At the r2SCAN level, the Au-Ag-Sn compound AuAgSn3 (space group C2, no. 5) (+3% [100] uniaxial strain) shows a computed band gap of 0.00 eV.
According to PBE0, SeS2 (selenium disulfide) (space group C2, no. 5) ((010) plane strained biaxially by -2%) has a computed band gap of 2.74 eV.
According to LAK, CrN (chromium mononitride) (space group P-6m2, no. 187) (+2.25% shear, axes [1-100] and [11-20]) has a computed band gap of 0.00 eV.
At the WC level, CaRh2 (space group Fd-3m) (at 10 GPa) shows a computed band gap of 0.00 eV. Experimentally, CaRh2 (C15, Fd-3m) at ambient pressure has a band gap of 0 eV (a metal, no gap).